First-principles data

Calculations on a Ga atom (bonded to 5 O; 2.89 Å from the defect) at interstitial H (charge +1; as a hydroxyl; nearest metals Zn at 2.3 Å, Zn at 2.3 Å, Zn at 2.5 Å, In at 2.6 Å and Ga at 2.9 Å) in a-InGaZnO4 with DFT (r2SCAN) (remark: such values missed their lab check; a learned potential made the glass) yield a quadrupole interaction constant C_Q of the ⁷¹Ga nucleus of 17.8 MHz and an EFG asymmetry parameter η of 0.40.